Computed values

A Ga atom (with a share of the trapped electrons; neighbours O at 1.88, 1.91 and 2.06 Å; nearest metal In at 2.65 Å; 1.59 Å from the defect) at an O vacancy with one H 2.9 Å away (charge -1; as H on metal; the missing O was bonded to 2 In, 1 Ga and 1 Zn; the metals nearest to the vacant site are Ga at 1.6 Å, In at 1.9 Å, Zn at 2.3 Å, In at 2.3 Å and Zn at 3.0 Å) in amorphous In-Ga-Zn-O (In:Ga:Zn = 2:1:1) was studied in LAK ΔSCF on r2SCAN geometries (remark: not checked against measurements; a learned potential made the glass; it may ionize in a larger cell; metals trap two of the electrons, and in HSE06 such forms are almost never as stable as charge +1; without the cell's charged background, about 0.2 eV higher per unit of positive charge), where its Ga 2p BE shift vs. mean Ga BE of the defect-free film equals -0.43 eV. An added Al atom (bonded to 5 O at 1.80 to 1.94 Å; 1.2 Å into the amorphous InGa3Zn2O8 from the interface) at Al on Ga's site with added H (charge +1; 1.4 Å into the amorphous InGa3Zn2O8 from the interface) in a stack of bilayer of a-HfO₂ on top of a-InGa₃Zn₂O₈ was studied in r2SCAN ΔSCF on HSE06 geometries (remark: atoms' shifts narrowly missed their lab check; one small model of the interface), where its Al 2p core-level binding energy referenced to the a-InGa₃Zn₂O₈ VBM (calibrated against one experimental line) equals 72.62 eV.